Ga2Al2BP5 (space group Cm, No. 8)
functional: r2SCAN
mean Al–neighbor distance (4 nearest neighbors): 2.352 Å
mean B–neighbor distance (4 nearest neighbors): 2.079 Å

InAl4BP6 (space group Cm)
functional: HSE06
mean Al–neighbor distance (4 nearest neighbors): 2.366 Å

Ag4Zn4Al3GaTe12 (space group P1, No. 1)
functional: HSE06
mean Al–neighbor distance (4 nearest neighbors): 2.643 Å

In2Al2GaAs4Sb (space group Imm2, No. 44)
functional: HSE06
mean Al–neighbor distance (4 nearest neighbors): 2.525 Å

Mg2Al3GaS4Se4 (space group P1)
functional: HSE06
mean Al–neighbor distance (4 nearest neighbors): 2.330 Å

Ca2La2AlGaS8 (space group Pm, No. 6)
functional: HSE06
mean Al–neighbor distance (4 nearest neighbors): 2.227 Å
mean Ga–neighbor distance (4 nearest neighbors): 2.255 Å

La2Ru2Al (space group C2/c, No. 15)
functional: r2SCAN
mean Al–neighbor distance (4 nearest neighbors): 2.588 Å

Al3In5P2Sb6 (space group Pm, No. 6)
functional: r2SCAN
mean Al–neighbor distance (4 nearest neighbors): 2.618 Å
mean In–neighbor distance (4 nearest neighbors): 2.766 Å